gaseous SnFI, name: fluoroiodotin by r2SCAN-D4//ωB97X-D3(BJ) (remark: not checked against measurements; probably a little low, as the bonds to iodine come out too short) -> electron affinity at the fixed neutral geometry 1.37 eV, anion vertical electron detachment energy (VEDE) 1.65 eV
clean (010)-oriented NiSi surface (Pnma convention, b shorter than a and c), Si atom (in Cl3Si; bonded to 3 Cl, and to Si of the surface) of reacted SiCl4 (split into Cl3Si (on Ni and Si) and Cl (on Si)), 0.89 nm⁻² coverage by PBEsol ΔSCF on r2SCAN+rVV10 geometries (remark: its lab check passed, but had no case like this; the thin slab distorts; the surface is metastable, as it has a lower form; other products may be lower) -> Si 2p3/2 BE (vs. E$_F$, one-point calibration to experiment) 101.86 eV, Si 2p3/2 binding energy shift relative to the substrate peak 2.09 eV
amorphous Ga2O3, Ga atom (bonded to 5 O at 1.81 to 2.28 Å), defect-free, quenched sample 3 by r2SCAN with semicore states (remark: such values missed their lab check; a learned potential made the glass) -> ⁷¹Ga C_Q -29.6 MHz
gas-phase dissociative ionization e⁻ + InH3(NHMe2) → InH3⁺ (as loosely held pieces) + HNMe2 + 2 e⁻ by CCSD(T)//ωB97X-D3(BJ) (remark: not checked against measurements) -> thermochemical reaction threshold ΔE(0 K) 10.57 eV
gas-phase reaction MoOCl4 + HOSiH2OSiH2OH → Mo(OSiH2OSiH2OH)(OH)Cl4, second reactant: a molecular model of a pair of neighbouring silanols; surface modeled: silica by PBE0-D3(BJ)//ωB97X-D3(BJ) (remark: not checked against measurements) -> ΔH$_{rxn}$ at 298 K 3.1 kJ/mol
gas-phase reaction ZnH(SiH3) → ZnH + SiH3 by ωB97M(2)//PBE0-D3(BJ) -> bond dissociation enthalpy at 298 K 291.2 kJ/mol
clean W(110) surface, reaction Ru(EtCp)2 → C14H17Ru* + H* (by C-H scission; Ru(EtCp)2 = bis(ethylcyclopentadienyl)ruthenium) at a full inhibitor layer of acetylacetone (enol) (bound by Hacac → C5H7O2* + ½ H2; 2.7 per nm²), simulation cell cross-section 1.48 nm² by optB88-vdW//r2SCAN+rVV10 (remark: not checked against measurements; an unconfirmed saddle) -> E$_{TS}$ relative to the separated reactants 1.21 eV, surface reaction barrier starting from the adsorbed state 2.17 eV, ΔE‡ shift of the TS level by the inhibitor (inhibited − uninhibited, best site on each) 4.33 eV
(101)-oriented α-cristobalite SiO$_2$ with 4.9 single surface silanol groups per square nanometer, etch step (*O)3Ge(OH) + HF(g) → (*O)3GeF + H2O(g) (HF replacing OH; Ge in place of the reacting Si atom), supercell cross-section 1.63 nm² by transition-state theory on RPBE//r2SCAN+rVV10 (remark: r2SCAN+rVV10 missed its lab check on barriers) -> log10 of the reaction rate per free site in s⁻¹ from the gas phase at 1 Torr and 25 °C -8.5, log10 of the reaction rate per free site in s⁻¹ from the gas phase at 1 Torr and 250 °C -3.9, log10 of the reaction rate per free site in s⁻¹ from the gas phase at 1 Torr and 600 °C -1.4, common logarithm of the rate coefficient in s⁻¹ for crossing the barrier from the adsorbed state at 25 °C -3.9, common logarithm of the rate coefficient in s⁻¹ for crossing the barrier from the adsorbed state at 250 °C 3.1, common logarithm of the rate coefficient in s⁻¹ for crossing the barrier from the adsorbed state at 600 °C 6.8
MoCl$_2$* on Mo(111) by rev-vdW-DF2 (remark: some starts fell apart, so it may be short-lived) -> minimum Mo(ads)-Mo(surf) bond distance 2.50 Å, smallest bond length between Cl of the adsorbate and Mo of the surface 2.44 Å, intra-adsorbate Mo–Cl bond length 2.50 Å
bare ZrN(100) by r2SCAN+rVV10 (remark: the program warned about an electronic state) -> E$_{vac}$ − E$_F$ 2.27 eV
gas-phase dissociative electron attachment e⁻ + MoOCl(NMe2) → MoOCl⁻ + NMe2 by B2GP-PLYP-D3(BJ)//ωB97X-D3(BJ) (remark: not checked against measurements; a ground state's spin is unsure) -> thermochemical reaction threshold ΔE(0 K) 2.04 eV
O vacancy near the interface of Hf$_{0.5}$Zr$_{0.5}$O$_2$/SiO$_2$ on Si(001), 3.7 Å into the amorphous Hf0.5Zr0.5O2 from interface 3, the second interface of SiO2 with Hf0.5Zr0.5O2, at a site bonded to 2 Hf + 1 Zr, Fermi level at the VBM of Si, against O2 molecules by r2SCAN meta-GGA (remark: one site in one model; a lower structure may be missing; not checked against measurements) -> formation energy for a defect charge of +2 5.74 eV